Calculated properties

| crystal | system | functional | remark | pseudocubic lattice parameter, shortest axis [Å] | intermediate-length cell edge in the pseudocubic setting [Å] | largest of the three pseudocubic cell lengths [Å] |
|---|---|---|---|---|---|---|
| Hf₀.₅Zr₀.₅O₂ with the monoclinic P21/c structure, Sr acceptors on 3.12% of the cation sublattice, O-site vacancies (1.56%) providing charge compensation | fully relaxed, single Zr₁₆Hf₁₅SrO₆₃ SQS | r²SCAN+rVV10 | not checked against measurements | 5.121 | 5.220 | 5.290 |
| Si-doped monoclinic Hf₀.₅Zr₀.₅O₂ (P21/c) with 6.25% of cation sites substituted | coherent with the (001) plane of the polar phase at -3% biaxial strain, in its own most stable orientation, one SQS supercell (Hf₁₅Zr₁₅Si₂O₆₄) | r²SCAN+rVV10 | not checked against measurements; the monoclinic phase is strongly distorted | 4.872 | 5.135 | 5.440 |
| monoclinic (P21/c) HfO2 with La on 12.5% of the cation sites and compensating vacancies on 3.12% of the O sites, with the dopants clustered on neighbouring sites | no applied stress or strain, modeled with a Hf₂₈La₄O₆₂ cell | PBEsol | not checked against measurements | 5.179 | 5.186 | 5.346 |
| dual cation-doped m-ZrO₂ (P21/c) with La on 6.25% and Ga on 6.25% of cation sites and charge-compensating vacancies on 3.12% of O sites | fully relaxed, single Zr₂₈La₂Ga₂O₆₂ SQS | LDA | not checked against measurements | 5.098 | 5.171 | 5.255 |